| Formula | Symmetry | Case | Theory | Remark | Net moment [μB/atom] | observed |
|---|---|---|---|---|---|---|
| cubic SrRuO3 | Pm-3m | - | rSCAN | - | 0.42 | SrRuO3 (perovskite): saturation moment per atom = 0.32 μB (approximate, ground state) |
| Mn2SeTe | - | sheet | optB88-vdW | not the ground state | 1.64 | - |
| double perovskite Ba2CoMoO6 | - | - | HSE03 | - | 0.30 | - |
| Mn2SWO7 | #4 | - | r²SCAN | - | 0.00 | - |
| WV3O8 | #12 | - | GGA-PBEsol | - | 0.39 | - |
| VMoO5 | #85 | - | DFT-LDA | - | 0.10 | - |
| CaTiCd4Sb4 | #10 | +1.2% uniaxial strain along [010] | GGA-PBEsol | - | 0.17 | - |
| HfV2O6 | #164 | - | GGA-PBE | - | 0.22 | - |